First-principles data

## trigonal SrPb2Te3(11-20) (P-3m1), 6.9 Å thick film
HLE16 results
electron affinity χ: 4.2 eV